Calculated properties

Calculations on the Si(i) defect in orthorhombic MgF2 (space group Pbcn) with r2SCAN, against HSE06's band edges yield a donor energy level below the bottom of the conduction band of 2.49 eV, an acceptor energy level EA measured from the top of the valence band of 7.69 eV and a deepest defect level measured from the nearest band edge of 4.80 eV.
Calculations on La4Mg3In (space group R-3m) with r2SCAN+rVV10 yield a density ρ of 5.01 g/cm^3, an energy relative to the most stable decomposition products of 19 meV/atom, an atomization energy per atom of 3.38 eV per atom and a N(EF) of 1.11 per eV per atom.
Calculations on orthorhombic BaPdAs2 (space group Cmcm) with DFT-r2SCAN yield a density ρ of 6.92 g/cm^3, an energy relative to the most stable decomposition products of -18 meV/atom, an atomization energy per atom of 3.89 eV per atom and a N(EF) of 0.30 per eV per atom.
With r2SCAN+rVV10, we obtain for alpha-Ga2O3 a formation enthalpy of -2.14 eV per atom. In the lab, Ga2O3 (monoclinic, C2/m) shows a formation enthalpy of -1089.1 kJ/mol, or -2.2576 eV/atom (298 K).